DFT results

Calculations on a neutral vacancy on the Sr sublattice (V_Sr) in SrIrSi (P4/nmm, tetragonal) (calculated in a cell of 24 atoms) with r2SCAN yield an electronic DOS in a window of about ±0.4 eV centered on the Fermi energy of 0.474 states/eV per atom.
With PET-MAD-S 1.6 (machine-learned potential), we obtain for Ba2Ag2Zn4GaPb (C2, monoclinic) a θD from the mean sound velocity of 184.7 K.
With TM, we obtain for Rb2AgCoCl6 (10-10) (P-3m1, trigonal) (thickness t = 5.9 Å) (remark: doubtful: it includes the strain energy of another functional's geometry) a surface energy σ of 0.1 J/m2.
With r2SCAN, we obtain for Cd2Zn6SeSTe6 (Cm) an atomic volume of 28 Å^3/atom.
With SevenNet-l3i5 (machine-learned potential), we obtain for a neutral vacancy on the Ti sublattice (V_Ti) (site 2 of 2) in Ti2Mn2Ir2ZnAl (P-4m2, tetragonal) (32-atom supercell, elemental reference states) an energy of formation of 2.8 eV.
With SOGGA, we obtain for a slab cut parallel to the (001) plane of ZrMnGe (thickness: approx. 14 Å, indexing: ordered cell) an electronic DOS in a window of about ±0.2 eV centered on the Fermi energy of 0.808 states/eV per atom, a spin polarization near the Fermi level of -1.44 % and a maximum atom-resolved spin moment of 1.487 Bohr magnetons.
Calculations on a Cd atom occupying a Ge lattice site (Cd_Ge) (next to 6 Pd and 3 Ti) in TiPdGe (P-62m, hexagonal) (1/9 substitution) with PET-OMAD-S (machine-learned potential) yield a substitution energy E_sub of 1.7 eV.
With r2SCAN, we obtain for a neutral vacancy on the Ru sublattice (V_Ru) (site 1 of 4) in Ta2WRu9 (P4/mmm, tetragonal) (calculated in a cell of 48 atoms) an average outward displacement of the defect's nearest neighbors of -0.019 Å and a maximum host-atom displacement Δr_max of 0.043 Å.
Calculations on TaNb2O6 (1 0 1) (P4_2/mnm, tetragonal) (thickness t = 8.6 Å) with optB88-vdW (remark: doubtful: it includes the strain energy of another functional's geometry) yield a surface energy σ of 1.8 J/m2.
With mBEEF, we obtain for Cu2SiS3 (1 0 0) (Cmc2_1, orthorhombic) (thickness t = 5.4 Å) an ionization potential of 5.5 eV.
Calculations on Al5Ga3Sb4As4 (Cm) with HSE06 yield an average distance from Ga to its 4 nearest neighbors of 2.571 Å.
With HSE06, we obtain for a neutral La-on-Y antisite in LaYInGa (P4mm) (32-atom cell, from the pure elements) (remark: doubtful: it includes the strain energy of another functional's geometry) an energy of formation of 0.2 eV.
Calculations on RuGaF6 (R-3) with rev-vdW-DF2+U yield a maximum atom-resolved spin moment of 0.853 Bohr magnetons.
Calculations on neutral interstitial I (I_i) in Pb2AuI7 (P-1, triclinic) (calculated in a cell of 30 atoms) with HSE06 yield a calculated E_LUMO − E_HOMO of 0.000 eV.
With PBEsol, we obtain for Rb5H3Cl2 (C2/m, monoclinic) (remark: doubtful) a harmonic average of the effective mass of holes over crystal directions of 2.924 mₑ.
Calculations on SnGeSi4C4 (Cm, monoclinic) with PBEsol yield an atomic volume of 13 Å^3/atom.